Simulation summary

## Sr2NiCu (#160), in the Sr2AuCu lattice
GGA-PBEsol results
phonon-induced electrical resistivity parallel to the basal plane at room temperature: 16.13 μΩ cm
ρ_ph(300 K) along c: 17.65 μΩ cm
λ_e-ph: 0.189
electronic mean free path ℓ at room temperature: 12.40 nm

## Ti2AuC MAX phase
r²SCAN results
phonon-induced electrical resistivity parallel to the basal plane at room temperature: 55.52 μΩ cm
ρ_ph(300 K) along c: 47.66 μΩ cm
λ_e-ph: 0.777
electronic mean free path ℓ at room temperature: 2.966 nm

## CuZn3 (#139)
GGA-PBEsol results
phonon-induced electrical resistivity parallel to the basal plane at room temperature: 3.976 μΩ cm
ρ_ph(300 K) along c: 4.314 μΩ cm
λ_e-ph: 0.273
electronic mean free path ℓ at room temperature: 22.48 nm

## Ba2SrNa (#99), in the Ba2SrCa lattice
GGA-PBEsol results
phonon-induced electrical resistivity parallel to the basal plane at room temperature: 55.48 μΩ cm
ρ_ph(300 K) along c: 91.36 μΩ cm
λ_e-ph: 0.390
electronic mean free path ℓ at room temperature: 5.199 nm

## YAgCu (#107)
r²SCAN results
phonon-induced electrical resistivity parallel to the basal plane at room temperature: 13.24 μΩ cm
ρ_ph(300 K) along c: 15.82 μΩ cm
λ_e-ph: 0.249
electronic mean free path ℓ at room temperature: 11.56 nm

## Zr3C2As (#194), in the Ti3C2As lattice
r²SCAN results
phonon-induced electrical resistivity parallel to the basal plane at room temperature: 21.33 μΩ cm
ρ_ph(300 K) along c: 23.66 μΩ cm
λ_e-ph: 0.526
electronic mean free path ℓ at room temperature: 6.422 nm

## CaCuAl6 (#123)
r²SCAN results
phonon-induced electrical resistivity parallel to the basal plane at room temperature: 10.14 μΩ cm
ρ_ph(300 K) along c: 17.55 μΩ cm
λ_e-ph: 0.218
electronic mean free path ℓ at room temperature: 20.49 nm

## BaSr (P-3m1)
GGA-PBEsol results
remark: doubtful
phonon-induced electrical resistivity parallel to the basal plane at room temperature: 100.1 μΩ cm
ρ_ph(300 K) along c: 147.3 μΩ cm
λ_e-ph: 0.639
electronic mean free path ℓ at room temperature: 3.779 nm

## YPtAl (#189)
r²SCAN results
phonon-induced electrical resistivity parallel to the basal plane at room temperature: 76.85 μΩ cm
ρ_ph(300 K) along c: 24.75 μΩ cm
λ_e-ph: 0.507
electronic mean free path ℓ at room temperature: 3.917 nm

## HfZrB4 (#191)
r²SCAN results
phonon-induced electrical resistivity parallel to the basal plane at room temperature: 4.803 μΩ cm
λ_e-ph: 0.131
electronic mean free path ℓ at room temperature: 45.90 nm

## AgAuIn4 (P4/mmm)
r²SCAN results
phonon-induced electrical resistivity parallel to the basal plane at room temperature: 8.684 μΩ cm
ρ_ph(300 K) along c: 8.981 μΩ cm
λ_e-ph: 0.444
electronic mean free path ℓ at room temperature: 13.59 nm

## 211 MAX phase Zr2AlC
GGA-PBEsol results
phonon-induced electrical resistivity parallel to the basal plane at room temperature: 14.40 μΩ cm
ρ_ph(300 K) along c: 61.16 μΩ cm
λ_e-ph: 0.241
electronic mean free path ℓ at room temperature: 10.20 nm

## Ta4GaSi (I422)
r²SCAN results
phonon-induced electrical resistivity parallel to the basal plane at room temperature: 71.52 μΩ cm
ρ_ph(300 K) along c: 21.94 μΩ cm
λ_e-ph: 0.446
electronic mean free path ℓ at room temperature: 4.138 nm

## SrAgGaN (#129), in the SrCuGaN lattice
r²SCAN results
phonon-induced electrical resistivity parallel to the basal plane at room temperature: 14.95 μΩ cm
ρ_ph(300 K) along c: 107.4 μΩ cm
λ_e-ph: 0.369
electronic mean free path ℓ at room temperature: 13.05 nm

## Ni2In3 (#164)
r²SCAN results
phonon-induced electrical resistivity parallel to the basal plane at room temperature: 6.373 μΩ cm
ρ_ph(300 K) along c: 9.444 μΩ cm
λ_e-ph: 0.158
electronic mean free path ℓ at room temperature: 21.94 nm

## Ni3In2Sn (#191)
r²SCAN results
phonon-induced electrical resistivity parallel to the basal plane at room temperature: 18.56 μΩ cm
ρ_ph(300 K) along c: 4.597 μΩ cm
λ_e-ph: 0.204
electronic mean free path ℓ at room temperature: 14.44 nm

## Co2Ga2Ge (#164)
r²SCAN results
phonon-induced electrical resistivity parallel to the basal plane at room temperature: 11.53 μΩ cm
ρ_ph(300 K) along c: 17.47 μΩ cm
λ_e-ph: 0.236
electronic mean free path ℓ at room temperature: 8.525 nm

## TiZrC (#166)
GGA-PBEsol results
phonon-induced electrical resistivity parallel to the basal plane at room temperature: 19.04 μΩ cm
ρ_ph(300 K) along c: 45.02 μΩ cm
λ_e-ph: 0.274
electronic mean free path ℓ at room temperature: 7.101 nm

## Ir2Ag (#139)
r²SCAN results
phonon-induced electrical resistivity parallel to the basal plane at room temperature: 10.26 μΩ cm
ρ_ph(300 K) along c: 14.77 μΩ cm
λ_e-ph: 0.261
electronic mean free path ℓ at room temperature: 10.69 nm

## HfPd2P2 (#164)
r²SCAN results
phonon-induced electrical resistivity parallel to the basal plane at room temperature: 25.49 μΩ cm
ρ_ph(300 K) along c: 24.36 μΩ cm
λ_e-ph: 0.679
electronic mean free path ℓ at room temperature: 3.839 nm

## TiCu3S4 (I-42m)
GGA-PBEsol results
remark: doubtful
phonon-induced electrical resistivity parallel to the basal plane at room temperature: 513.8 μΩ cm
ρ_ph(300 K) along c: 534.9 μΩ cm
λ_e-ph: 2.906
electronic mean free path ℓ at room temperature: 0.749 nm

## Y5RuAl4 (#123)
r²SCAN results
phonon-induced electrical resistivity parallel to the basal plane at room temperature: 25.33 μΩ cm
ρ_ph(300 K) along c: 36.17 μΩ cm
λ_e-ph: 0.201
electronic mean free path ℓ at room temperature: 10.87 nm

## PtAg2 (I4/mmm)
r²SCAN results
phonon-induced electrical resistivity parallel to the basal plane at room temperature: 3.013 μΩ cm
ρ_ph(300 K) along c: 3.881 μΩ cm
λ_e-ph: 0.173
electronic mean free path ℓ at room temperature: 30.90 nm

## YAgZnAl2 (I4mm)
r²SCAN results
phonon-induced electrical resistivity parallel to the basal plane at room temperature: 12.28 μΩ cm
ρ_ph(300 K) along c: 16.04 μΩ cm
λ_e-ph: 0.330
electronic mean free path ℓ at room temperature: 10.40 nm